Calculated properties

| Crystal | Space group | Case | Method | Result |
|---|---|---|---|---|
| VSe2 (vanadium(IV) selenide) | P-3m1 | - | optB88-vdW | N(E) within ~0.2 eV of EF 0.809 states/eV per atom; mean Fermi velocity ⟨vF⟩ 2.982 10⁵ m/s; largest on-site spin moment 0.001 Bohr magnetons |
| AgIn | P3m1 | - | optB88-vdW | N(E) within ~0.2 eV of EF 0.340 states/eV per atom; mean Fermi velocity ⟨vF⟩ 10.26 10⁵ m/s |
| Ba2IrO4 | - | (001) film, about 13 Å thick (on the ordered crystal's own axes) | DFT (LDA) | N(E) within ~0.2 eV of EF 0.493 states/eV per atom |
| ScAg | - | slab cut parallel to the (110) plane, about 10 Å thick, with magnesium in place of the outermost scandium | r2SCAN+rVV10 | N(E) within ~0.2 eV of EF 0.531 states/eV per atom |
| In2Sn | - | slab cut parallel to the (001) plane, approximately 7 Å in thickness, {110}-oriented with respect to the parent tetragonal axes | PW91 | N(E) within ~0.2 eV of EF 0.479 states/eV per atom |
| WMo | - | slab cut parallel to the (001) plane, approximately 9 Å thick, {110} in cubic notation, with ruthenium replacing the outermost molybdenum | DFT-PBE | N(E) within ~0.2 eV of EF 1.074 states/eV per atom |
| Fe2PtPd | Pmmm | (110) surface, 8.7 Å film | vdW-DF | N(E) within ~0.2 eV of EF 0.878 states/eV per atom; spin polarization near the Fermi level -66.41 %; largest on-site spin moment 3.090 Bohr magnetons |
| HfFeGe | P-62m | (10-10) facet, 5.6 Å thick film | DFT-PBEsol | N(E) within ~0.2 eV of EF 0.742 states/eV per atom; spin polarization near the Fermi level -38.38 % |
| 1T-tantalum disulphide | - | two-dimensional (2D) nanosheet, 2-layer | r2SCAN+D3(BJ) | N(E) within ~0.2 eV of EF 0.509 states/eV per atom |
| Fe3Sn | P63/mmc | (0001) facet, 8.5 Å thick film | DFT-PBEsol | N(E) within ~0.2 eV of EF 0.747 states/eV per atom; spin polarization near the Fermi level -29.55 %; largest on-site spin moment 2.368 Bohr magnetons |
| Ti4CoAlN2 | P-6m2 | (11-20) surface, 4.4 Å film | DFT-PBEsol | N(E) within ~0.2 eV of EF 0.705 states/eV per atom; spin polarization near the Fermi level -19.53 %; largest on-site spin moment 0.836 Bohr magnetons |
| WMoSi4 | C2/m | (100) facet, 15.6 Å thick film | DFT-PBE | N(E) within ~0.2 eV of EF 0.278 states/eV per atom |
| WC-type niobium(III) nitride | - | (11-20) facet, 8.8 Å thick film | PW91 | N(E) within ~0.2 eV of EF 0.549 states/eV per atom |
| CoNiGeSi | - | (001) film, about 9 Å thick (on the ordered crystal's own axes), with Pt for the outermost Co | DFT-PBEsol | N(E) within ~0.2 eV of EF 0.465 states/eV per atom |
| B2 nickel monoaluminide | Pm-3m | (110) facet, 12.3 Å thick film | DFT-PBE | N(E) within ~0.2 eV of EF 0.493 states/eV per atom |
| TaNbAsP | Imm2 | (010) facet, 6.8 Å thick film | DFT-PBE | N(E) within ~0.2 eV of EF 0.613 states/eV per atom |